Calculated properties

Calculations on WCr2Si6 (C222, orthorhombic) with MACE-MPA-0 (machine-learned potential) (remark: without LO-TO splitting) yield a top zone-centre optical mode of 428 cm⁻¹.